| Compound | Space group | Case | Theory | Remark | Result |
|---|---|---|---|---|---|
| rutile SnO2 | P42/mnm | Pd on Sn's site, charge -1, spin 1/2, about C2h symmetry, nucleus: Sn with 6 O at 2.05 to 2.08 Å, 3.69 Å from the atom with the most spin, mean of 4 alike | HSE06 | the isotropic part lacks core polarization | A(¹¹⁹Sn) principal value (smallest in magnitude) -30.9 MHz; principal ¹¹⁹Sn hyperfine coupling constant of intermediate magnitude -31.4 MHz; principal ¹¹⁹Sn hyperfine coupling constant of largest magnitude -35.1 MHz |
| bare rutile TiO2(110) | - | recoil ejection of O from the surface, kick 50° from the outward normal at a random open azimuth to the O atom, which has 2 O-Ti bonds to the surface and is outermost, 1.15 nm² cell at 0 K, one trajectory after a recoil of 11.1 eV | r2SCAN molecular dynamics | - | PE gain (t = 7.31 fs) 2.40 eV; PE gain (t = 17.29 fs) 5.56 eV; PE gain (t = 34.46 fs) 8.03 eV; PE gain (t = 59.36 fs) 8.81 eV; PE gain (t = 83.94 fs) 9.01 eV |